| Crystal | Space group | Case | Method | Remark | Result |
|---|---|---|---|---|---|
| TiRuFeGe | F-43m | Tl_Ge defect, 1 in 8 | GGA-PBEsol | - | energy of substitution 2.81 eV |
| YbFe4Ge2 (100) | P42/mnm | 10.6 Å film | HSE03 | doubtful | work function φ 4.42 eV |
| Sc3MnNi2 | P4/mmm | (110) surface, 4.4 Å film | GGA-PBEsol | - | DOS within ~0.2 eV of EF 0.966 states/eV per atom; spin polarisation near the Fermi level -19.98 %; maximum atom-resolved spin moment 2.501 μ_B |
| Sn2GeSi3N8 | R3m | Zr_Sn defect (6-fold site), 1 in 4 | HSE06 | - | theoretical largest Eg near the Fermi energy 2.814 eV; theoretical HOMO-LUMO gap 2.814 eV |
| Ba2Mg2PbGe | Imma | - | rSCAN | doubtful: it includes the strain energy of another functional's geometry | ΔE_mix vs. P4/nmm BaMgPb and P4/nmm BaMgGe 17.31 meV atom⁻¹ |
| WCo3Al2 (110) | P4/mmm | 5.8 Å film | r²SCAN | - | DOS within ~0.2 eV of EF 0.839 states/eV per atom |
| cubic Li2S | - | - | GW (G₀W₀@PBE) | - | theoretical band gap 4.97 eV |
| Ge8Se5S3 | Cm | - | vdW-DF | doubtful: it includes the strain energy of another functional's geometry | ΔE_mix vs. P3m1 GeS and P3m1 GeSe 4.726 meV atom⁻¹ |
| IrNiCu4 | P4/mmm | - | SevenNet-l3i5 (machine-learned potential) | without LO-TO splitting | highest optical phonon frequency at Γ 268 1/cm |
| Ni10Au2InCo3 | Pmmm | - | HSE06 | - | theoretical band gap 0.00 eV |
| In3Ga3P4As2 | Pmm2 | neutral As vacancy (next to 2 Ga and 2 In), 24-atom cell | HSE06 | - | theoretical largest Eg near the Fermi energy 0.256 eV; theoretical HOMO-LUMO gap 0.000 eV |
| Mo3RuFe8 | P3m1 | neutral Fe vacancy (site 2 of 4), 36-atom cell, from the pure elements | r²SCAN | doubtful | formation energy 0.85 eV |
| AgAl3 (100) | P4/nmm | 12.9 Å film | GGA-PBEsol | doubtful | DOS within ~0.2 eV of EF 0.384 states/eV per atom |
| ZnCdSn2Sb4 | I-4 | - | PET-MAD-S 1.6 (machine-learned potential) | - | G_VRH 20.67 GPa; modulus of elasticity (Hill average) 53.33 GPa; highest phonon frequency at q = 0 for the cell used in the calculation 190.8 1/cm; ΔE_mix vs. I-42d ZnSnSb2 and I-42d CdSnSb2 5.332 meV atom⁻¹; ν_VRH 0.290; longitudinal sound velocity vl (polycrystalline) 3.518 km/s |
| In2Al3N5 | C2 | - | LC-ωPBE | - | theoretical largest Eg near the Fermi energy 8.490 eV; theoretical HOMO-LUMO gap 8.490 eV |
| Bi2SbAs5Te6 | Pm | - | PBEsol+D3(BJ) | doubtful: it includes the strain energy of another functional's geometry | heat of formation 0.04 eV atom⁻¹ |
| ThCr2Si2-type RbCo2Se2 | I4/mmm | (101) surface, 11.0 Å film | HSE03 | doubtful | electron affinity χ 3.95 eV |
| Ca2Co2GeN | Immm | - | r²SCAN | - | unit-cell edge length a 3.843 Å; unit-cell parameter b 6.049 Å; c 8.756 Å; theoretical density 4.645 g/cm3; average nearest-neighbor distance 2.093 Å; mean Ge–neighbor distance (4 nearest neighbors) 2.316 Å |
| Cs2CuAuCl2Br4 | I4/mmm | (100) surface, 7.5 Å film | GGA-PBEsol | - | electron affinity χ 4.94 eV |
| PdGaO2 (10-10) | R-3m | 8.4 Å film | GGA-PBEsol | - | work function φ 5.59 eV |
| Ta2NiS4 | P-3m1 | - | rVV10 | - | unit-cell edge length a 3.390 Å; c 12.05 Å; theoretical density 7.601 g/cm3; average nearest-neighbor distance 2.464 Å; mean spacing of neighbouring layers 12.05 Å |
| Ba2MgAl2As4 | C2/m | - | HSE12 | - | theoretical direct band gap 1.397 eV; hole eff. mass (directional harmonic avg.) 0.470 m0 |
| NbCr2Se6 | C2/m | - | r²SCAN-L | - | DOS within ~0.2 eV of EF 0.372 states/eV per atom; spin polarisation near the Fermi level 48.39 %; maximum atom-resolved spin moment 2.784 μ_B |
| FrCrSe2 | R3m | - | r²SCAN+SOC | - | hole eff. mass (directional harmonic avg.) 0.497 m0; maximum atom-resolved spin moment 3.245 μ_B; maximum on-site orbital magnetic moment (absolute value) 0.003 μ_B |